Simulation summary

Crystal & Symmetry & Case & Theory & Result \\
\hline
Sc3ZnO & Pm-3m & - & DFT (r2SCAN) & phonon-limited resistivity at 300 K along the best direction in r2SCAN, with any correction for spin-orbit coupling 23.69 μΩ cm \\
AuCu3-type YIn$_3$ & - & - & DFT (r2SCAN) & phonon-limited resistivity at 300 K along the best direction in r2SCAN, with any correction for spin-orbit coupling 13.45 μΩ cm \\
NbTcBe4 & P63mc & spin-orbit: if heavy & DFT (r2SCAN) & phonon-limited resistivity at 300 K along the best direction in r2SCAN, with any correction for spin-orbit coupling 52.33 μΩ cm; ratio of the highest to the lowest resistivity by direction in r2SCAN, with any correction for spin-orbit coupling 1.06; phonon-limited resistivity at 77 K by Ziman's formula in r2SCAN, with any correction for spin-orbit coupling 3.52 μΩ cm; rise of the phonon-limited resistivity with temperature at 300 K in r2SCAN, with any correction for spin-orbit coupling 0.478 % per K; Drude lifetime of the electrons at 300 K 17.87 fs; plasma energy in r2SCAN 2.26 eV \\
V3Mo5 & P4/mmm & - & DFT (r2SCAN) & phonon-limited resistivity at 300 K along the best direction in r2SCAN, with any correction for spin-orbit coupling 5.48 μΩ cm \\
In$_{11}$S$_{16}$ & P$\bar{4}$m2 & - & DFT (r2SCAN) & phonon-limited resistivity at 300 K along the best direction in r2SCAN, with any correction for spin-orbit coupling 156.20 μΩ cm \\
LaMg$_4$Pd & Pmma & - & DFT (r2SCAN) & phonon-limited resistivity at 300 K along the best direction in r2SCAN, with any correction for spin-orbit coupling 38.54 μΩ cm \\
ScAlGe & Cmcm & - & DFT (r2SCAN) & phonon-limited resistivity at 300 K along the best direction in r2SCAN, with any correction for spin-orbit coupling 16.05 μΩ cm \\
Y$_4$As$_3$ & R$\bar{3}$m & - & DFT (r2SCAN) & phonon-limited resistivity at 300 K along the best direction in r2SCAN, with any correction for spin-orbit coupling 35.53 μΩ cm \\
LaZnC & C2/m & - & DFT (r2SCAN) & phonon-limited resistivity at 300 K along the best direction in r2SCAN, with any correction for spin-orbit coupling 55.45 μΩ cm \\
anti-CdI2-type silver subfluoride & - & - & DFT (r2SCAN) & phonon-limited resistivity at 300 K along the best direction in r2SCAN, with any correction for spin-orbit coupling 10.87 μΩ cm \\
ScNiSi & Pnma & - & DFT (r2SCAN) & phonon-limited resistivity at 300 K along the best direction in r2SCAN, with any correction for spin-orbit coupling 20.07 μΩ cm \\
Zr4SiN2 & Cmcm & - & DFT (r2SCAN) & phonon-limited resistivity at 300 K along the best direction in r2SCAN, with any correction for spin-orbit coupling 45.02 μΩ cm \\
Zn$_3$InO$_4$ & I$\bar{4}$2m & - & DFT (r2SCAN) & phonon-limited resistivity at 300 K along the best direction in r2SCAN, with any correction for spin-orbit coupling 39.07 μΩ cm \\
Zr$_4$CN & I4$_1$md & - & DFT (r2SCAN) & phonon-limited resistivity at 300 K along the best direction in r2SCAN, with any correction for spin-orbit coupling 37.84 μΩ cm \\
Zr$_3$Ni$_4$Si$_4$ & Immm & - & DFT (r2SCAN) & phonon-limited resistivity at 300 K along the best direction in r2SCAN, with any correction for spin-orbit coupling 24.01 μΩ cm \\
V$_3$Mo$_3$Si$_2$ & R32 & - & DFT (r2SCAN) & phonon-limited resistivity at 300 K along the best direction in r2SCAN, with any correction for spin-orbit coupling 37.92 μΩ cm \\
Sc$_4$Se$_3$S & Cmmm & - & DFT (r2SCAN) & phonon-limited resistivity at 300 K along the best direction in r2SCAN, with any correction for spin-orbit coupling 44.18 μΩ cm \\
Nb$_5$Si$_3$ (pentaniobium trisilicide) & I4/mcm & - & DFT (r2SCAN) & phonon-limited resistivity at 300 K along the best direction in r2SCAN, with any correction for spin-orbit coupling 50.39 μΩ cm \\
B27-titanium monoboride & - & - & DFT (r2SCAN) & phonon-limited resistivity at 300 K along the best direction in r2SCAN, with any correction for spin-orbit coupling 9.67 μΩ cm \\
SrRh$_2$Ge$_2$ & I4/mmm & - & DFT (r2SCAN) & phonon-limited resistivity at 300 K along the best direction in r2SCAN, with any correction for spin-orbit coupling 10.52 μΩ cm \\
Cu$_2$Al$_3$ & P$\bar{3}$m1 & spin-orbit: if heavy & DFT (r2SCAN) & phonon-limited resistivity at 300 K along the best direction in r2SCAN, with any correction for spin-orbit coupling 6.17 μΩ cm; ratio of the highest to the lowest resistivity by direction in r2SCAN, with any correction for spin-orbit coupling 1.23; phonon-limited resistivity at 77 K by Ziman's formula in r2SCAN, with any correction for spin-orbit coupling 0.79 μΩ cm; rise of the phonon-limited resistivity with temperature at 300 K 0.388 % per K; Drude lifetime of the electrons at 300 K in r2SCAN, with any correction for spin-orbit coupling 19.3 fs; plasma energy in r2SCAN, with any correction for spin-orbit coupling 6.20 eV \\
Sc$_3$PdCu$_8$ & R$\bar{3}$m & spin-orbit: if heavy & DFT (r2SCAN) & phonon-limited resistivity at 300 K along the best direction in r2SCAN, with any correction for spin-orbit coupling 21.53 μΩ cm; ratio of the highest to the lowest resistivity by direction in r2SCAN, with any correction for spin-orbit coupling 1.61; phonon-limited resistivity at 77 K by Ziman's formula in r2SCAN, with any correction for spin-orbit coupling 4.95 μΩ cm; rise of the phonon-limited resistivity with temperature at 300 K 0.356 % per K; Drude lifetime of the electrons at 300 K in r2SCAN, with any correction for spin-orbit coupling 9.8 fs; plasma energy in r2SCAN, with any correction for spin-orbit coupling 4.17 eV \\
Sc$_3$As$_2$Se & Immm & - & DFT (r2SCAN) & phonon-limited resistivity at 300 K along the best direction in r2SCAN, with any correction for spin-orbit coupling 16.39 μΩ cm \\
Ni$_4$Zn$_3$Si & P4/mmm & - & DFT (r2SCAN) & phonon-limited resistivity at 300 K along the best direction in r2SCAN, with any correction for spin-orbit coupling 7.09 μΩ cm \\
trigonal barium disilicide & - & - & DFT (r2SCAN) & phonon-limited resistivity at 300 K along the best direction in r2SCAN, with any correction for spin-orbit coupling 27.46 μΩ cm \\
La$_7$Ni$_3$ & P6$_3$mc & - & DFT (r2SCAN) & phonon-limited resistivity at 300 K along the best direction in r2SCAN, with any correction for spin-orbit coupling 283.43 μΩ cm \\
NiPdSi$_2$ & P2$_1$/m & - & DFT (r2SCAN) & phonon-limited resistivity at 300 K along the best direction in r2SCAN, with any correction for spin-orbit coupling 14.83 μΩ cm \\
ZnIn$_5$S$_8$ & F$\bar{4}$3m & spin-orbit: if heavy & DFT (r2SCAN) & phonon-limited resistivity at 300 K along the best direction in r2SCAN, with any correction for spin-orbit coupling 72.28 μΩ cm; ratio of the highest to the lowest resistivity by direction in r2SCAN, with any correction for spin-orbit coupling 1.00; phonon-limited resistivity at 77 K by Ziman's formula in r2SCAN, with any correction for spin-orbit coupling 10.99 μΩ cm; rise of the phonon-limited resistivity with temperature at 300 K in r2SCAN, with any correction for spin-orbit coupling 0.371 % per K; Drude lifetime of the electrons at 300 K in r2SCAN, with any correction for spin-orbit coupling 8.0 fs; plasma energy in r2SCAN 2.91 eV \\
Ag$_3$Cd$_2$ & C2/m & spin-orbit: if heavy & DFT (r2SCAN) & phonon-limited resistivity at 300 K along the best direction in r2SCAN, with any correction for spin-orbit coupling 3.55 μΩ cm; ratio of the highest to the lowest resistivity by direction in r2SCAN, with any correction for spin-orbit coupling 1.17; phonon-limited resistivity at 77 K by Ziman's formula in r2SCAN, with any correction for spin-orbit coupling 0.82 μΩ cm; rise of the phonon-limited resistivity with temperature at 300 K in r2SCAN, with any correction for spin-orbit coupling 0.342 % per K; Drude lifetime of the electrons at 300 K in r2SCAN, with any correction for spin-orbit coupling 15.9 fs; plasma energy in r2SCAN, with any correction for spin-orbit coupling 8.99 eV \\
YNiSi$_2$ & Cmcm & - & DFT (r2SCAN) & phonon-limited resistivity at 300 K along the best direction in r2SCAN, with any correction for spin-orbit coupling 14.66 μΩ cm \\
LaY$_2$Ge$_4$ & Immm & - & DFT (r2SCAN) & phonon-limited resistivity at 300 K along the best direction in r2SCAN, with any correction for spin-orbit coupling 34.86 μΩ cm \\
Sc$_2$TiN$_3$ & Immm & spin-orbit: if heavy & DFT (r2SCAN) & phonon-limited resistivity at 300 K along the best direction in r2SCAN, with any correction for spin-orbit coupling 16.46 μΩ cm; ratio of the highest to the lowest resistivity by direction in r2SCAN, with any correction for spin-orbit coupling 1.12; phonon-limited resistivity at 77 K by Ziman's formula in r2SCAN, with any correction for spin-orbit coupling 0.91 μΩ cm; rise of the phonon-limited resistivity with temperature at 300 K in r2SCAN, with any correction for spin-orbit coupling 0.485 % per K; Drude lifetime of the electrons at 300 K in r2SCAN, with any correction for spin-orbit coupling 11.3 fs; plasma energy in r2SCAN, with any correction for spin-orbit coupling 4.99 eV \\